crystal & symmetry & system & functional & remark & result \\
\hline
Ca3Mg & Cmcm & +0.75% uniaxial strain along [001] & MS-B86bl & - & density of states within about 0.2 eV of the Fermi energy 1.117 states/eV per atom \\
TaRh4Al5 & P4/mmm & - & PBEsol & - & density of states within about 0.2 eV of the Fermi energy 0.305 states/eV per atom \\
SbSe$_2$ & No. 164 & - & r²SCAN+rVV10 & - & density of states within about 0.2 eV of the Fermi energy 0.529 states/eV per atom; average Fermi velocity 4.785 10⁵ m/s \\
VTe$_2$ (vanadium ditelluride) & No. 164 & - & r2SCAN & - & density of states within about 0.2 eV of the Fermi energy 0.724 states/eV per atom; average Fermi velocity 2.461 10⁵ m/s; spin polarization near the Fermi level 73.45 %; largest atomic spin magnetic moment 1.595 μ_B \\
Hf3Pb & Pm-3m & - & r2SCAN & - & density of states within about 0.2 eV of the Fermi energy 0.776 states/eV per atom; average Fermi velocity 3.174 10⁵ m/s \\
ZrW$_2$S$_5$Te & No. 156 & - & rVV10 & - & density of states within about 0.2 eV of the Fermi energy 0.248 states/eV per atom; shear modulus (VRH average) 26.45 GPa; aggregate Young's modulus Y (VRH) 67.69 GPa; elastic modulus C$_{11}$ 160.2 GPa; elastic modulus C$_{12}$ 57.55 GPa; elastic modulus C$_{13}$ 13.93 GPa \\
VRh3 & Pm-3m & -1.6% biaxial strain in the (001) plane & MS-PBEl & doubtful: the average over energy may be far from the value at the Fermi level itself, and can even change the other way & density of states within about 0.2 eV of the Fermi energy 0.504 states/eV per atom \\
ZrTiVN$_3$ (zirconium titanium vanadium nitride) & No. 156 & - & revTPSS & - & density of states within about 0.2 eV of the Fermi energy 0.522 states/eV per atom \\
FeRuPt$_4$Ni$_4$ intermetallic & No. 99 & - & r2SCAN & - & density of states within about 0.2 eV of the Fermi energy 0.947 states/eV per atom; spin polarization near the Fermi level -38.79 %; largest atomic spin magnetic moment 3.175 μ_B \\
Zr2TaMn3 & P4/mmm & - & PBEsol+SOC & - & density of states within about 0.2 eV of the Fermi energy 0.992 states/eV per atom; largest atomic spin magnetic moment 0.002 μ_B \\
Ti$_6$CrSb$_2$ (titanium chromium antimonide) & No. 38 & under 3 GPa & PBEsol & doubtful: the average over energy may be far from the value at the Fermi level itself, and can even change the other way & density of states within about 0.2 eV of the Fermi energy 1.086 states/eV per atom \\
NbWCo$_4$ intermetallic & No. 216 & - & r2SCAN & - & density of states within about 0.2 eV of the Fermi energy 0.904 states/eV per atom; spin polarization near the Fermi level 5.13 %; largest atomic spin magnetic moment 1.709 μ_B \\
SrCo2SiGe & I4mm & on the lattice of SrRh2SiGe & PBEsol+SOC & - & density of states within about 0.2 eV of the Fermi energy 0.672 states/eV per atom; largest atomic spin magnetic moment 0.314 μ_B; largest absolute orbital contribution to an atom's magnetic moment 0.012 μ_B \\
Sc2TiO3 & P-3m1 & on the lattice of Sc2TiN3 & r2SCAN & - & density of states within about 0.2 eV of the Fermi energy 0.474 states/eV per atom \\
AgZnTe$_2$ (silver zinc telluride) & No. 122 & -1.5% uniaxial deformation along [110] & PBEsol & - & density of states within about 0.2 eV of the Fermi energy 0.626 states/eV per atom; E(ε) − E(0) 0.443 meV/atom; σ$_{uniaxial}$ (tensile > 0) -0.347 GPa \\
Pt$_3$Ni$_3$Ge$_4$ (platinum nickel germanide) & No. 8 & - & BLYP & - & density of states within about 0.2 eV of the Fermi energy 0.436 states/eV per atom \\
TaPd$_7$ intermetallic & No. 139 & - & AM05 & - & density of states within about 0.2 eV of the Fermi energy 0.432 states/eV per atom \\
TaSnSe$_4$ (tantalum tin selenide) & No. 164 & - & r2SCAN & - & density of states within about 0.2 eV of the Fermi energy 0.354 states/eV per atom \\
Au2In5 & C2/m & - & r2SCAN & - & density of states within about 0.2 eV of the Fermi energy 0.376 states/eV per atom \\
Pd2AgCu3 & P4/mmm & - & BEEF-vdW & - & density of states within about 0.2 eV of the Fermi energy 0.235 states/eV per atom; energy relative to the I4/mmm phase 4.28 meV/atom \\
CoPtNi$_4$ intermetallic & No. 6 & - & HSE06 & - & density of states within about 0.2 eV of the Fermi energy 0.214 states/eV per atom; spin polarization near the Fermi level -1.27 %; largest atomic spin magnetic moment 2.132 μ_B \\
Cu3Sn & I4/mmm & - & HSE06 & - & density of states within about 0.2 eV of the Fermi energy 0.168 states/eV per atom; average Fermi velocity 12.07 10⁵ m/s \\
NbCo$_2$Pb intermetallic & No. 225 & - & rMGGAC & - & density of states within about 0.2 eV of the Fermi energy 0.405 states/eV per atom; average Fermi velocity 2.973 10⁵ m/s; spin polarization near the Fermi level 96.42 %; largest atomic spin magnetic moment 1.514 μ_B \\
SnVMoS6 & P3m1 & at 1 GPa & HSE06 & - & density of states within about 0.2 eV of the Fermi energy 0.108 states/eV per atom; spin polarization near the Fermi level 30.41 %; largest atomic spin magnetic moment 1.215 μ_B \\
Ti$_3$Ni$_2$Al intermetallic & No. 123 & - & TM & - & density of states within about 0.2 eV of the Fermi energy 1.100 states/eV per atom \\
famatinite (Cu$_3$SbS$_4$) & - & -0.8% uniaxial deformation along [110] & LDA & - & density of states within about 0.2 eV of the Fermi energy 0.174 states/eV per atom \\
YUO$_4$ (yttrium uranium oxide) & No. 123 & (001) biaxial strain, ε$_∥$ = +2.4%, ε$_⊥$ = 0 & r2SCAN & doubtful & density of states within about 0.2 eV of the Fermi energy 0.196 states/eV per atom; spin polarization near the Fermi level 100 % \\
Ta$_5$AgIn$_4$ intermetallic & No. 123 & lattice fixed to that of Hf$_5$AgIn$_4$ & PBEsol & - & density of states within about 0.2 eV of the Fermi energy 0.609 states/eV per atom \\
SrAu$_5$Zn intermetallic & No. 119 & under 5 GPa & PBEsol & doubtful & density of states within about 0.2 eV of the Fermi energy 0.411 states/eV per atom \\
LuAgSi (lutetium silver silicide) & No. 189 & strained +1.12% in shear between [1$\bar{1}$00] and [11$\bar{2}$0] & r2SCAN & - & density of states within about 0.2 eV of the Fermi energy 0.127 states/eV per atom; E(ε) − E(0) 0.460 meV/atom; shear stress component 0.698 GPa \\
SrCuMnGe$_2$ (strontium copper manganese germanide) & No. 119 & +3% uniaxial deformation along [001] & TM & doubtful: the cell isn't fully relaxed & density of states within about 0.2 eV of the Fermi energy 0.456 states/eV per atom; spin polarization near the Fermi level -0.56 %; largest atomic spin magnetic moment 3.465 μ_B; E(ε) − E(0) 3.549 meV/atom; σ$_{uniaxial}$ (tensile > 0) 2.739 GPa \\
Ca$_2$PdAu$_3$In$_2$ intermetallic & No. 156 & - & LDA & - & density of states within about 0.2 eV of the Fermi energy 0.462 states/eV per atom \\